{"compound": "PtNi₇", "space_group": "P6̄m2, hexagonal", "method": "PBEsol", "density of states within about 0.2 eV of the Fermi energy [states/eV per atom]": 1.889, "spin polarization P close to the Fermi level [%]": -79.43, "largest single-site spin moment (m_max) [μB]": 0.720}
{"compound": "AlW₇", "space_group": "P4/mmm, tetragonal", "method": "HSE03", "density of states within about 0.2 eV of the Fermi energy [states/eV per atom]": 0.437}
{"compound": "SrPd₅Ge₂", "space_group": "Immm, orthorhombic", "system": "under 6 GPa pressure", "method": "r2SCAN", "density of states within about 0.2 eV of the Fermi energy [states/eV per atom]": 0.381}
{"compound": "Cs₂ZnCl₃F₂", "space_group": "Amm2, orthorhombic", "system": "uniaxially strained by +0.5% along [010]", "method": "r2SCAN", "density of states within about 0.2 eV of the Fermi energy [states/eV per atom]": 1.010}
{"compound": "Mn₂IrCo₃Ga₂", "space_group": "P4̄m2, tetragonal", "method": "mBEEF", "density of states within about 0.2 eV of the Fermi energy [states/eV per atom]": 0.706, "spin polarization P close to the Fermi level [%]": -5.12, "largest single-site spin moment (m_max) [μB]": 3.313}
{"compound": "Ir2Pt3Ni2", "space_group": "R3m", "system": "on the lattice of Co2Pt3Ni2", "method": "PBEsol", "density of states within about 0.2 eV of the Fermi energy [states/eV per atom]": 1.375, "spin polarization P close to the Fermi level [%]": -13.77, "largest single-site spin moment (m_max) [μB]": 0.405}
{"compound": "Co3NiCu2", "space_group": "P4mm", "system": "-0.5% biaxial strain in the (001) plane", "method": "PBEsol", "density of states within about 0.2 eV of the Fermi energy [states/eV per atom]": 0.984, "spin polarization P close to the Fermi level [%]": -66.16, "largest single-site spin moment (m_max) [μB]": 1.606, "strain energy per atom [meV/atom]": 0.364, "average in-plane normal stress (+ tensile, − compressive) [GPa]": -1.135}
{"compound": "Ir₃Si₄", "space_group": "R3̄m, rhombohedral", "method": "optPBE-vdW", "density of states within about 0.2 eV of the Fermi energy [states/eV per atom]": 0.295}